Simulation summary

According to DFT-HSE06, the (010) face of AgPdS4 (space group P2/c) (7.7 Å film) has a calculated energy gap of 0.0 eV. At the DFT-PBEsol level, C4Nb3W (space group R-3m) shows an average volume per atom of 11 Å³/atom. According to DFT-r2SCAN, Cu3Mg2P (space group P6_3/mmc) has an average DOS within approximately ±0.4 eV of the Fermi level of 0.201 states/eV per atom. At the r2SCAN-L level, S replacing F (7-fold site) in Ag6F8Sr (space group R-3) (1 in 16) shows a total magnetic moment per cell of 1 Bohr magnetons and a largest atomic spin magnetic moment of 0.156 Bohr magnetons. At the DFT (LDA) level, As replacing Ge (site 1 of 3) in Ge4Ni2TiZr (space group P4mm) (1 in 16) (remark: doubtful: it includes the strain energy of another functional's geometry) shows a substitution energy E_sub of -0.3 eV. According to DFT-PBEsol, the (010) surface of NiPS (space group P21/c) (10.9 Å film) has an average DOS within approximately ±0.2 eV of the Fermi level of 0.336 states/eV per atom. According to r2SCAN+SOC, Br4Cs2I2Ta (space group I4/mmm) (remark: doubtful: a missing or small moment may come from starting with too little spin, or none) has an average DOS within approximately ±0.4 eV of the Fermi level of 0.638 states/eV per atom. According to DFT-HSE06, a neutral vacancy on the O sublattice (site 5 of 5) in O11Sr4Ti4 (space group Pmm2) (38-atom cell, from the pure elements) (remark: doubtful: it includes the strain energy of another functional's geometry) has an energy of formation of 5.9 eV. At the DFT (LDA) level, AgBaP (space group P6_3/mmc) (remark: doubtful: it includes the strain energy of another functional's geometry) shows a formation energy per atom of -0.8 eV atom⁻¹. According to DFT-PBEsol, a neutral vacancy on the Ge sublattice in GeMg3Rh3 (space group R-3m) (28-atom cell, from the pure elements) has an energy of formation of 3.7 eV. At the DFT-PBEsol level, BiO6SbY2 (space group R3) shows a hole effective mass (harmonic mean over directions) of 2.495 m₀ and a mixing energy relative to YBiO3 and YSbO3 in the R3c structure of 15.53 meV/atom. According to MACE-MPA-0 (machine-learned potential), Cu4MgP2 (space group P4_2/mnm) has a lowest q = 0 optical phonon frequency ν_opt (minus sign if imaginary) of 53.75 cm^-1.